Relaxed structures from a DFT study of Ta on Mg's site in MgZn3Se4 (P-43m)

They can include metastable forms and reference structures, such as a clean host or a free molecule. Learned potentials proposed many of the starting structures, and made any amorphous part.

A periodic cell (Mg5Se24TaZn18, charge +3), relaxed in r2SCAN with forces of up to 0.33 eV/Å left:
48
Lattice="-5.7376 -5.7376 5.7376 -5.7376 5.7376 5.7376 -5.7376 0 -11.4751" pbc="T T T"
Se -7.221 1.49 -7.168
Zn -8.503 -2.783 -5.839
Mg -5.747 0.004 -5.684
Zn -8.532 2.808 -5.586
Se -10.061 -4.309 -4.328
Se -7.226 -1.492 -4.258
Se -10.008 1.437 -4.27
Se -12.96 -1.459 -4.248
Zn -2.975 -0.13 -2.959
Zn -8.59 -0.017 -2.851
Zn -11.567 -2.783 -2.765
Zn -11.318 2.811 -2.79
Zn -5.739 2.844 -2.84
Se -7.212 -4.266 -1.503
Se -9.978 -1.508 -1.481
Se -4.318 -1.46 -1.466
Se -12.904 1.488 -1.488
Se -7.226 1.472 -1.473
Se -10.011 4.298 -1.437
Zn -8.606 -2.923 -0.003
Mg -11.414 -0.002 -0.015
Mg -5.8 -0.003 0.009
Zn -8.605 2.855 -0.003
Se -1.414 -1.396 1.415
Se -7.201 4.299 1.43
Se -9.998 -4.267 1.5
Se -12.896 -1.458 1.461
Se -7.233 -1.509 1.477
Se -9.984 1.471 1.466
Se -4.309 1.488 1.479
Zn -5.642 -2.779 2.758
Zn -8.618 -0.014 2.844
Zn -11.47 2.839 2.834
Zn -5.879 2.824 2.782
Zn -2.95 0.137 2.947
Zn -14.232 -0.129 2.96
Se -4.248 -1.461 4.242
Se -7.152 -4.308 4.32
Se -9.985 -1.487 4.253
Se -7.195 1.442 4.256
Zn -8.673 2.809 5.573
Ta -5.739 -5.716 5.737
Mg -11.464 0.007 5.682
Mg -5.737 -0.013 5.732
Zn -8.709 -2.78 5.832
Se -9.987 1.496 7.161
Zn -8.522 0.139 8.516
Se -10.061 -1.388 10.058

A periodic cell (Mg5Se24TaZn18, charge +1, atomic moments summing to 1.4 μB), relaxed in r2SCAN:
48
Lattice="-5.7376 -5.7376 5.7376 -5.7376 5.7376 5.7376 -5.7376 0 -11.4751" pbc="T T T"
Se -7.211 1.478 -7.198
Zn -8.571 -2.841 -5.77
Mg -5.736 0.003 -5.728
Zn -8.583 2.857 -5.697
Se -10.013 -4.274 -4.28
Se -7.209 -1.473 -4.271
Se -10.005 1.467 -4.27
Zn -8.603 -0.006 -2.868
Zn -2.905 -0.037 -2.898
Zn -5.736 2.859 -2.861
Zn -11.504 -2.842 -2.841
Zn -11.434 2.855 -2.848
Se -7.208 -4.266 -1.48
Se -10.001 -1.479 -1.476
Se -4.284 -1.465 -1.472
Se -12.934 1.475 -1.478
Se -7.211 1.468 -1.473
Se -10.004 4.277 -1.465
Zn -8.605 -2.878 -0.005
Mg -11.458 0.002 -0.007
Mg -5.752 0.002 0.002
Zn -8.604 2.862 -0.004
Se -10.001 -4.265 1.473
Se -12.926 -1.466 1.465
Se -7.209 -1.48 1.47
Se -1.459 -1.452 1.457
Se -9.998 1.468 1.466
Se -4.276 1.476 1.472
Se -7.207 4.278 1.459
Zn -5.704 -2.842 2.834
Zn -5.776 2.857 2.841
Zn -14.304 -0.039 2.891
Zn -8.607 -0.007 2.86
Zn -2.894 0.038 2.894
Zn -11.473 2.858 2.854
Se -7.197 -4.273 4.274
Se -10.001 -1.472 4.265
Se -4.263 -1.465 4.262
Se -7.204 1.467 4.263
Ta -5.738 -5.727 5.736
Mg -11.474 0.004 5.723
Mg -5.737 0.004 5.735
Zn -8.627 2.857 5.689
Zn -8.638 -2.842 5.762
Se -7.209 -1.466 7.207
Se -9.997 1.478 7.193
Zn -8.578 0.036 8.575
Se -10.015 -1.451 10.014

A periodic cell (Mg5Se24TaZn18, charge -1), relaxed in r2SCAN:
48
Lattice="-5.7376 -5.7376 5.7376 -5.7376 5.7376 5.7376 -5.7376 0 -11.4751" pbc="T T T"
Se -7.177 1.553 -7.206
Zn -9.156 -3.285 -6.155
Mg -5.848 -0.033 -5.693
Zn -8.629 2.905 -5.735
Se -12.793 -1.516 -4.413
Se -7.338 -1.553 -4.343
Se -10.004 1.51 -4.277
Se -9.949 -4.355 -4.055
Zn -14.166 -0.042 -3.034
Zn -11.476 2.969 -2.951
Zn -5.856 -2.802 -2.885
Zn -3.023 -0.091 -2.914
Zn -8.55 -0.013 -2.922
Zn -5.736 2.862 -2.853
Zn -11.446 -2.793 -2.817
Se -12.893 1.497 -1.576
Se -9.997 -1.4 -1.451
Se -15.661 -1.344 -1.512
Se -7.215 1.479 -1.454
Se -7.234 -4.238 -1.404
Se -4.364 -1.47 -1.431
Se -10.049 4.244 -1.396
Mg -11.49 0.073 -0.001
Zn -8.632 2.833 0.032
Zn -8.6 -2.767 0.077
Mg -5.825 -0.018 0.097
Se -1.316 -1.253 1.292
Se -10.06 -4.269 1.44
Se -12.933 -1.445 1.482
Se -10.049 1.506 1.523
Se -4.301 1.557 1.456
Se -7.224 4.295 1.464
Se -7.18 -1.53 1.568
Zn -8.558 0.004 2.795
Zn -2.762 0.119 2.759
Zn -5.743 2.93 2.891
Zn -14.28 -0.106 3.037
Zn -5.05 -3.652 3.554
Se -4.19 -1.276 4.08
Se -10.039 -1.397 4.241
Se -7.446 -4.316 4.269
Se -7.2 1.533 4.251
Ta -5.555 -5.345 5.517
Mg -5.641 0.048 5.617
Zn -8.699 -2.773 5.738
Zn -8.541 2.983 5.715
Mg -11.47 0.054 5.766
Se -9.861 1.456 7.112

A periodic cell (Mg5Se24TaZn18, charge -1, atomic moments summing to 1.4 μB), relaxed in r2SCAN with forces of up to 0.13 eV/Å left:
48
Lattice="-5.7376 -5.7376 5.7376 -5.7376 5.7376 5.7376 -5.7376 0 -11.4751" pbc="T T T"
Se -7.101 -1.317 -10.087
Zn -8.58 0.012 -8.622
Se -9.992 -1.466 -7.207
Se -7.221 1.49 -7.126
Zn -8.685 -2.914 -5.691
Mg -5.741 0.005 -5.708
Zn -8.659 2.906 -5.59
Se -10.152 -4.356 -4.338
Se -7.231 -1.486 -4.261
Se -10.044 1.436 -4.201
Zn -11.513 -2.888 -2.881
Zn -5.751 -2.857 -2.855
Zn -11.505 2.951 -2.911
Zn -8.622 -0.022 -2.84
Zn -2.813 0.046 -2.788
Se -7.25 -4.245 -1.482
Se -4.274 -1.45 -1.473
Se -12.928 1.54 -1.454
Se -7.205 1.468 -1.464
Se -10.024 4.298 -1.468
Se -10.026 -1.481 -1.442
Ta -16.836 -0.353 -0.349
Zn -8.628 -2.851 0.035
Mg -11.485 0.025 -0.004
Mg -5.767 -0.034 0.005
Zn -8.624 2.879 -0.031
Se -4.315 1.444 1.446
Se -7.253 4.312 1.424
Se -9.99 -4.272 1.518
Se -7.221 -1.481 1.524
Se -12.906 -1.434 1.511
Se -10.01 1.489 1.468
Zn -14.42 0.03 2.814
Zn -5.869 2.833 2.793
Zn -11.45 -2.844 2.892
Zn -8.64 0.012 2.895
Zn -5.773 -2.917 2.963
Se -10.011 -1.456 4.319
Se -7.242 1.471 4.295
Se -7.107 -4.371 4.423
Zn -8.58 -2.899 5.748
Mg -11.494 0.049 5.732
Mg -5.721 -0.003 5.722
Zn -8.557 2.979 5.767
Se -7.2 -1.417 7.194
Se -10.031 1.574 7.159
Zn -8.584 0.164 8.545
Se -9.739 -1.722 9.663

A periodic cell (Mg5Se24TaZn18, charge -1, atomic moments summing to 2.5 μB), relaxed in r2SCAN:
48
Lattice="-5.7376 -5.7376 5.7376 -5.7376 5.7376 5.7376 -5.7376 0 -11.4751" pbc="T T T"
Se -7.187 1.485 -7.272
Se -9.904 -1.416 -7.201
Mg -5.757 0.003 -5.807
Zn -8.571 2.883 -5.761
Zn -8.554 -2.855 -5.732
Se -9.935 -4.308 -4.307
Se -12.89 -1.497 -4.308
Se -7.162 -1.446 -4.261
Se -9.989 1.487 -4.298
Zn -11.488 2.929 -2.954
Zn -11.399 -2.902 -2.916
Zn -3.041 -0.078 -2.947
Zn -14.282 -0.043 -2.882
Zn -8.593 0.018 -2.887
Se -9.993 -1.452 -1.492
Se -12.909 1.5 -1.514
Se -7.198 1.483 -1.475
Se -9.997 4.264 -1.495
Se -7.228 -4.241 -1.436
Se -4.329 -1.486 -1.435
Se -15.713 -1.422 -1.427
Mg -11.466 0.024 -0.032
Zn -8.609 2.867 -0.004
Zn -8.567 -2.777 0.052
Mg -5.808 -0.018 0.055
Se -1.356 -1.334 1.321
Se -10.067 -4.246 1.389
Se -12.92 -1.451 1.454
Se -7.147 -1.522 1.547
Se -10.008 1.475 1.469
Se -4.325 1.49 1.495
Se -7.226 4.274 1.487
Zn -8.571 -0.043 2.815
Zn -2.815 0.004 2.77
Zn -11.46 -2.858 2.863
Zn -14.314 0.001 2.877
Zn -11.486 2.846 2.889
Zn -5.737 2.906 2.94
Zn -5.315 -3.406 3.423
Se -7.588 -4.157 4.122
Se -10.074 -1.389 4.274
Se -7.224 1.477 4.267
Ta -5.788 -5.39 5.419
Mg -5.716 0.01 5.697
Zn -8.561 2.929 5.748
Zn -8.732 -2.795 5.792
Mg -11.507 0.059 5.787
Se -9.912 1.447 7.185

A periodic cell (Mg5Se24TaZn18, charge -3), relaxed in r2SCAN with forces of up to 0.14 eV/Å left:
48
Lattice="-5.7376 -5.7376 5.7376 -5.7376 5.7376 5.7376 -5.7376 0 -11.4751" pbc="T T T"
Zn -8.522 -0.013 -8.644
Se -7.253 1.44 -7.112
Zn -9.373 -3.633 -6.519
Mg -11.384 0.009 -5.666
Mg -5.684 0.037 -5.673
Zn -8.619 2.917 -5.741
Ta -10.938 -5.2 -5.19
Se -12.807 4.355 -4.322
Se -7.119 -1.38 -4.216
Se -9.925 1.482 -4.203
Se -9.604 -3.807 -3.838
Zn -12.279 -3.629 -3.633
Zn -9.353 4.964 -3.605
Zn -11.472 2.871 -2.877
Zn -5.783 -2.734 -2.752
Zn -14.367 -0.032 -2.803
Zn -8.502 -0.05 -2.762
Zn -2.788 0.05 -2.82
Se -12.862 1.425 -1.51
Se -7.148 -4.207 -1.415
Se -15.816 -1.372 -1.357
Se -9.983 -1.372 -1.399
Se -4.18 -1.391 -1.393
Se -7.118 1.533 -1.401
Se -10.016 4.186 -1.347
Zn -8.538 -2.758 -0.076
Mg -11.397 0.061 0.064
Mg -5.674 0.054 0.064
Zn -8.557 2.868 0.078
Se -9.88 -4.227 1.473
Se -12.824 -1.524 1.456
Se -7.192 -1.379 1.504
Se -4.213 1.55 1.495
Se -7.136 4.313 1.503
Se -9.986 1.563 1.588
Zn -11.393 -2.885 2.859
Zn -5.795 -2.84 2.89
Zn -8.576 0.072 2.914
Zn -5.688 2.93 2.944
Se -4.297 -1.375 4.176
Se -10.006 -1.405 4.269
Se -7.146 1.503 4.338
Se -7.098 -4.315 4.353
Zn -8.571 -2.844 5.648
Mg -11.451 0.111 5.753
Zn -8.528 2.943 5.805
Se -7.292 -1.373 7.143
Se -9.969 1.529 7.256

A periodic cell (Mg5Se24TaZn18, charge -2, atomic moments summing to 0.7 μB), relaxed in r2SCAN with forces of up to 0.14 eV/Å left:
48
Lattice="-5.7376 -5.7376 5.7376 -5.7376 5.7376 5.7376 -5.7376 0 -11.4751" pbc="T T T"
Zn -8.53 0.002 -8.642
Se -7.262 1.483 -7.128
Zn -9.43 -3.608 -6.541
Mg -11.413 0.014 -5.68
Mg -5.754 0.017 -5.676
Zn -8.661 2.901 -5.725
Ta -11.024 -5.222 -5.281
Se -12.816 4.371 -4.355
Se -7.191 -1.44 -4.247
Se -9.942 1.473 -4.206
Se -9.572 -4.061 -3.809
Zn -12.296 -3.61 -3.689
Zn -11.445 2.904 -2.917
Zn -5.773 -2.754 -2.844
Zn -8.524 -0.069 -2.773
Zn -14.357 0.013 -2.791
Zn -2.806 0.027 -2.808
Se -10.027 -1.443 -1.473
Se -12.863 1.504 -1.514
Se -7.1 -4.261 -1.363
Se -15.83 -1.362 -1.356
Se -4.218 -1.438 -1.411
Se -7.152 1.518 -1.422
Se -9.989 4.246 -1.391
Zn -8.636 -2.786 -0.067
Mg -11.41 0.037 -0.015
Mg -5.691 0.043 0.039
Zn -8.575 2.865 0.058
Se -7.228 -1.41 1.448
Se -9.924 -4.266 1.469
Se -12.869 -1.495 1.456
Se -10.009 1.529 1.531
Se -4.224 1.537 1.469
Se -7.16 4.285 1.511
Zn -11.428 -2.906 2.84
Zn -5.827 -2.822 2.866
Zn -8.586 0.059 2.878
Zn -5.682 2.904 2.928
Zn -14.173 -0.16 3.02
Se -10.018 -1.427 4.227
Se -4.327 -1.358 4.154
Se -7.12 -4.309 4.335
Se -7.161 1.487 4.304
Zn -8.593 -2.839 5.634
Mg -11.388 0.017 5.817
Zn -8.534 2.906 5.779
Se -7.322 -1.356 7.137
Se -9.98 1.543 7.26

A periodic cell (Mg5Se24TaZn18, charge -2, atomic moments summing to 1.9 μB), relaxed in r2SCAN:
48
Lattice="-5.7376 -5.7376 5.7376 -5.7376 5.7376 5.7376 -5.7376 0 -11.4751" pbc="T T T"
Se -7.187 1.544 -7.214
Zn -9.229 -3.539 -6.278
Mg -11.377 0.024 -5.83
Mg -5.863 -0.037 -5.718
Zn -8.617 2.927 -5.749
Se -12.813 -1.544 -4.392
Se -7.296 -1.526 -4.304
Se -9.987 1.513 -4.278
Se -9.904 -4.333 -4.01
Zn -14.19 -0.08 -2.981
Zn -11.477 2.975 -2.96
Zn -5.843 -2.794 -2.862
Zn -8.536 -0.002 -2.915
Zn -3.072 -0.05 -2.944
Zn -11.397 -2.841 -2.818
Se -12.855 1.455 -1.579
Se -15.698 -1.381 -1.485
Se -7.203 1.496 -1.452
Se -7.193 -4.219 -1.35
Se -4.34 -1.471 -1.429
Se -9.995 -1.379 -1.439
Se -10.04 4.241 -1.395
Mg -11.49 0.059 0.028
Zn -8.62 2.846 0.037
Zn -8.596 -2.743 0.075
Mg -5.802 -0.007 0.071
Se -1.311 -1.27 1.307
Se -10.103 -4.238 1.383
Se -4.294 1.544 1.435
Se -12.954 -1.425 1.507
Se -10.044 1.512 1.528
Se -7.235 4.292 1.489
Se -7.178 -1.481 1.552
Zn -8.565 0.017 2.82
Zn -2.775 0.105 2.754
Zn -11.475 -2.858 2.871
Zn -5.711 2.93 2.908
Zn -14.283 -0.049 3.07
Zn -5.173 -3.541 3.467
Se -7.495 -4.266 4.116
Se -4.148 -1.288 4.138
Se -10.049 -1.392 4.253
Se -7.191 1.519 4.267
Ta -5.583 -5.301 5.513
Zn -8.667 -2.831 5.686
Zn -8.521 2.992 5.733
Mg -11.464 0.043 5.806
Se -9.843 1.443 7.128

A periodic cell (Mg5Se24TaZn18, atomic moments summing to 1.9 μB), relaxed in r2SCAN with forces of up to 0.11 eV/Å left:
48
Lattice="-5.7376 -5.7376 5.7376 -5.7376 5.7376 5.7376 -5.7376 0 -11.4751" pbc="T T T"
Se -7.182 1.449 -7.193
Zn -8.644 -2.887 -5.722
Mg -5.731 -0.011 -5.71
Zn -8.539 2.824 -5.682
Se -10.097 -4.304 -4.303
Se -7.231 -1.476 -4.265
Se -10.019 1.493 -4.25
Zn -11.487 -2.862 -2.862
Zn -5.752 -2.87 -2.87
Zn -8.62 0 -2.862
Zn -11.491 2.936 -2.879
Zn -5.739 2.874 -2.851
Zn -2.865 0.014 -2.835
Se -7.23 -4.26 -1.474
Se -10.012 -1.463 -1.455
Se -4.285 -1.463 -1.476
Se -12.938 1.509 -1.475
Se -7.213 1.468 -1.466
Se -10.002 4.282 -1.461
Zn -8.617 -2.866 0.014
Mg -11.479 0.02 -0.008
Mg -5.759 -0.019 0.003
Zn -8.61 2.869 -0.003
Se -1.445 -1.359 1.442
Se -10.006 -4.264 1.493
Se -7.217 -1.478 1.496
Se -12.936 -1.446 1.483
Se -10.01 1.478 1.472
Se -4.288 1.454 1.451
Se -7.223 4.293 1.464
Zn -5.804 2.825 2.812
Zn -5.758 -2.887 2.911
Zn -14.376 0.018 2.856
Zn -8.622 0.004 2.881
Zn -2.89 0.019 2.887
Se -10.02 -1.453 4.284
Se -4.278 -1.471 4.277
Se -7.232 1.49 4.285
Se -7.182 -4.303 4.358
Mg -11.483 0.027 5.737
Mg -5.724 0.025 5.724
Zn -8.618 -2.859 5.753
Zn -8.602 2.935 5.757
Se -7.179 -1.454 7.179
Se -10.01 1.51 7.2
Zn -8.54 0.076 8.534
Se -9.826 -1.617 9.828
Ta -11.274 -0.202 11.267

A periodic cell (Mg5Se24TaZn18, charge +2, atomic moments summing to 0.7 μB), relaxed in r2SCAN:
48
Lattice="-5.7376 -5.7376 5.7376 -5.7376 5.7376 5.7376 -5.7376 0 -11.4751" pbc="T T T"
Se -7.203 1.481 -7.189
Zn -8.532 -2.81 -5.813
Mg -5.728 0.007 -5.707
Zn -8.558 2.844 -5.658
Se -10.044 -4.273 -4.343
Se -12.953 -1.463 -4.257
Se -7.21 -1.479 -4.273
Se -9.993 1.446 -4.28
Zn -2.922 -0.088 -2.936
Zn -8.588 -0.013 -2.864
Zn -5.733 2.854 -2.854
Zn -11.522 -2.83 -2.821
Zn -11.376 2.829 -2.843
Se -7.22 -4.266 -1.506
Se -9.991 -1.493 -1.49
Se -4.289 -1.466 -1.476
Se -12.915 1.479 -1.493
Se -7.21 1.469 -1.477
Se -10.011 4.282 -1.46
Zn -8.601 -2.887 -0.012
Mg -11.434 -0.001 -0.019
Mg -5.766 -0.004 -0.003
Zn -8.602 2.857 -0.01
Se -7.192 4.28 1.44
Se -9.982 -4.262 1.488
Se -12.909 -1.46 1.459
Se -7.212 -1.493 1.467
Se -9.99 1.469 1.459
Se -4.286 1.479 1.468
Zn -5.672 -2.816 2.798
Zn -8.613 -0.015 2.843
Zn -11.471 2.849 2.839
Zn -5.824 2.826 2.819
Zn -14.282 -0.087 2.916
Zn -2.9 0.093 2.901
Se -4.237 -1.456 4.232
Se -7.15 -4.273 4.315
Se -9.989 -1.48 4.258
Se -7.202 1.44 4.257
Se -4.312 4.287 4.31
Zn -8.637 2.833 5.636
Ta -5.73 -5.73 5.727
Mg -11.471 0.006 5.691
Mg -5.727 -0.012 5.727
Zn -8.661 -2.821 5.787
Se -7.15 4.285 7.143
Se -9.995 1.48 7.172
Zn -8.55 0.087 8.542

A periodic cell (Mg5Se24TaZn18, charge -1, atomic moments summing to 2.4 μB), relaxed in r2SCAN with forces of up to 0.15 eV/Å left:
48
Lattice="-5.7376 -5.7376 5.7376 -5.7376 5.7376 5.7376 -5.7376 0 -11.4751" pbc="T T T"
Se -7.177 1.485 -7.265
Se -9.893 -1.419 -7.206
Mg -11.433 0.001 -5.769
Mg -5.765 -0.014 -5.807
Zn -8.57 2.871 -5.757
Zn -8.548 -2.851 -5.746
Se -9.953 -4.31 -4.349
Se -12.89 -1.481 -4.293
Se -7.16 -1.459 -4.252
Se -9.969 1.477 -4.285
Zn -11.471 2.96 -2.987
Zn -11.393 -2.905 -2.925
Zn -3.05 -0.097 -2.943
Zn -14.29 -0.011 -2.867
Zn -8.583 0 -2.866
Se -7.25 -4.258 -1.454
Se -9.981 -1.472 -1.476
Se -12.883 1.523 -1.526
Se -7.181 1.463 -1.454
Se -9.985 4.262 -1.491
Se -4.334 -1.517 -1.444
Se -15.709 -1.409 -1.424
Mg -11.463 0.023 -0.041
Zn -8.598 2.862 -0.005
Zn -8.562 -2.805 0.073
Mg -5.78 -0.04 0.07
Se -1.345 -1.304 1.287
Se -10.075 -4.265 1.395
Se -12.904 -1.465 1.45
Se -9.988 1.456 1.464
Se -4.33 1.487 1.519
Se -7.218 4.282 1.486
Se -7.12 -1.557 1.579
Zn -14.325 -0.011 2.848
Zn -8.553 -0.047 2.837
Zn -2.797 0.005 2.776
Zn -11.458 -2.868 2.876
Zn -11.488 2.823 2.88
Zn -5.734 2.909 2.945
Zn -5.449 -3.312 3.34
Se -7.688 -4.141 4.161
Se -10.085 -1.372 4.28
Se -7.199 1.47 4.273
Ta -5.815 -5.357 5.357
Zn -8.537 2.923 5.742
Zn -8.77 -2.754 5.846
Mg -11.505 0.083 5.784
Se -9.905 1.466 7.181

A periodic cell (Mg11Se48TaZn36, charge +3), relaxed in r2SCAN:
96
Lattice="5.7376 11.4751 5.7376 5.7376 5.7376 -11.4751 -5.7376 11.4751 -5.7376" pbc="T T T"
Zn 0.144 14.258 -14.238
Se 1.48 15.756 -12.902
Mg -0.004 11.483 -11.48
Zn -2.827 14.401 -11.496
Zn 2.854 20.067 -11.46
Zn 2.9 14.341 -11.428
Mg 0.008 17.227 -11.434
Zn 2.771 8.713 -11.343
Se 4.267 10.058 -10.003
Se 1.465 12.949 -10.011
Se -1.461 15.756 -9.994
Se 4.272 15.773 -9.999
Se 1.468 18.693 -9.993
Se 4.271 21.471 -10.017
Zn -2.77 11.621 -8.704
Zn 8.497 17.095 -8.713
Zn -0.019 8.663 -8.566
Zn 2.855 11.526 -8.571
Zn 5.702 14.345 -8.618
Zn 0.047 14.386 -8.618
Zn 2.863 17.228 -8.598
Zn 5.713 20.074 -8.599
Zn 2.88 22.939 -8.63
Zn 2.775 5.883 -8.507
Zn 5.606 8.713 -8.507
Se 4.268 7.219 -7.162
Se 1.484 10.017 -7.202
Se 7.212 9.992 -7.224
Se -1.424 12.957 -7.211
Se 4.275 12.959 -7.191
Se 1.474 15.769 -7.194
Se 7.172 15.763 -7.2
Se 4.25 18.703 -7.196
Se 1.471 21.506 -7.226
Se 7.217 21.468 -7.209
Se 4.27 24.441 -7.232
Zn 8.518 14.262 -5.866
Zn -2.768 14.451 -5.871
Zn 2.841 20.107 -5.759
Mg -0.003 5.744 -5.743
Zn 2.858 8.648 -5.691
Mg 0.046 11.492 -5.735
Mg 5.751 11.486 -5.741
Zn 2.862 14.358 -5.74
Mg -0.001 17.224 -5.727
Mg 5.69 17.231 -5.735
Zn -2.761 8.518 -5.596
Se 1.466 7.21 -4.275
Se -1.419 10.015 -4.265
Se 4.283 10.031 -4.266
Se -4.34 12.888 -4.343
Se 1.484 12.956 -4.271
Se 7.232 12.975 -4.271
Se -1.484 15.729 -4.266
Se 4.249 15.767 -4.269
Se 10.082 15.822 -4.327
Se 7.157 18.702 -4.258
Se 4.241 21.495 -4.259
Se 1.471 18.712 -4.247
Zn 0.135 2.976 -2.966
Zn -0.124 20 -2.961
Zn 2.907 5.79 -2.885
Zn 5.739 8.622 -2.878
Zn 2.879 11.491 -2.877
Zn 0.017 14.33 -2.884
Zn 5.719 14.369 -2.901
Zn 2.846 17.201 -2.859
Zn -2.824 5.73 -2.827
Zn 0.049 8.602 -2.837
Zn -2.759 11.357 -2.772
Se 1.476 4.323 -1.473
Se -1.463 7.233 -1.464
Se 4.286 7.224 -1.464
Se 1.478 10.036 -1.468
Se -1.483 12.961 -1.486
Se 4.282 12.966 -1.49
Se 1.461 15.734 -1.467
Se 7.217 15.757 -1.499
Se -1.476 18.647 -1.48
Se 4.245 18.703 -1.47
Se 1.41 21.559 -1.396
Ta 0.002 0.006 0
Mg 0.006 5.787 0.004
Zn 2.859 8.608 -0.036
Mg 0 11.493 -0.002
Mg 5.739 11.494 -0.048
Zn 2.879 14.335 -0.025
Mg -0.001 17.183 -0.002
Se 4.276 10.027 1.434
Se 7.218 12.966 1.417
Se 1.469 7.245 1.468
Se 1.482 12.967 1.481
Se 4.269 15.729 1.479
Se 1.478 18.643 1.477
Zn 2.827 5.731 2.824
Se 4.342 12.885 4.34

A periodic cell (Mg11Se48TaZn36, charge +1, atomic moments summing to 1.4 μB), relaxed in r2SCAN:
96
Lattice="5.7376 11.4751 5.7376 5.7376 5.7376 -11.4751 -5.7376 11.4751 -5.7376" pbc="T T T"
Zn 0.046 14.323 -14.308
Se 1.473 15.753 -12.93
Zn 2.873 14.343 -11.463
Zn -2.855 14.354 -11.482
Mg -0.002 17.215 -11.462
Zn 2.859 20.072 -11.47
Zn 2.842 8.651 -11.427
Se 4.27 10.031 -10.002
Se 1.464 12.944 -10.012
Se -1.469 15.747 -10.004
Se 4.268 15.751 -10.008
Se 1.463 18.683 -10.002
Se 4.268 21.475 -10.011
Zn 2.842 5.788 -8.569
Zn -0.008 8.617 -8.591
Zn 5.696 8.648 -8.573
Zn -2.831 11.525 -8.632
Zn 2.858 11.492 -8.599
Zn 5.723 14.345 -8.613
Zn 0.014 14.354 -8.614
Zn 2.863 17.211 -8.61
Zn 5.727 20.076 -8.604
Zn 2.871 22.943 -8.616
Se 4.27 7.217 -7.189
Se 1.47 10.009 -7.206
Se 7.209 10.004 -7.211
Se 4.27 12.946 -7.206
Se -1.452 12.954 -7.204
Se 1.468 15.749 -7.204
Se 7.194 15.75 -7.205
Se 4.262 18.683 -7.206
Se 1.469 21.486 -7.213
Se 7.21 21.475 -7.206
Se 4.272 24.426 -7.218
Zn 8.576 14.32 -5.773
Zn -2.837 14.385 -5.778
Zn -2.833 8.586 -5.691
Zn 2.86 8.617 -5.723
Ta -5.735 11.476 -5.734
Mg 0.012 11.478 -5.739
Mg 5.74 11.478 -5.738
Zn 2.868 14.343 -5.744
Mg -0.001 17.216 -5.734
Mg 5.725 17.218 -5.734
Zn 2.863 20.085 -5.747
Mg 5.734 22.95 -5.739
Se 1.463 7.207 -4.273
Se -1.455 10.015 -4.264
Se 4.27 10.011 -4.269
Se -4.284 12.944 -4.283
Se 1.472 12.945 -4.274
Se 7.212 12.954 -4.269
Se -1.474 15.742 -4.265
Se 4.261 15.748 -4.268
Se 10.02 15.763 -4.274
Se 1.469 18.691 -4.262
Se 7.194 18.692 -4.264
Se 4.259 21.485 -4.262
Zn 0.047 2.913 -2.895
Zn -2.855 5.732 -2.854
Zn 2.876 5.754 -2.878
Zn 0.011 8.605 -2.864
Zn 5.73 8.606 -2.869
Zn 2.864 11.474 -2.874
Zn 0.005 14.334 -2.879
Zn 5.727 14.347 -2.873
Zn 2.859 17.205 -2.866
Zn -0.036 20.058 -2.898
Zn -2.84 11.447 -2.838
Se 1.473 4.294 -1.467
Se -1.468 7.217 -1.468
Se 4.269 7.208 -1.467
Se 1.467 10.013 -1.47
Se -1.474 12.949 -1.474
Se 4.269 12.945 -1.475
Se 1.463 15.738 -1.469
Se 7.212 15.747 -1.477
Se -1.47 18.674 -1.47
Se 4.257 18.688 -1.465
Se 1.462 21.501 -1.454
Mg 0 5.759 0.001
Zn 2.862 8.607 -0.014
Mg 0.001 11.481 0.002
Mg 5.741 11.48 -0.012
Zn 2.87 14.339 -0.01
Mg 0.001 17.206 0.002
Mg 5.735 17.212 -0.003
Se 1.467 7.219 1.467
Se 4.27 10.012 1.457
Se 1.475 12.949 1.476
Se 7.211 12.954 1.457
Se 4.269 15.737 1.473
Se 1.475 18.673 1.475
Zn 2.84 11.44 2.841
Zn 2.856 5.739 2.857
Se 4.287 12.941 4.288
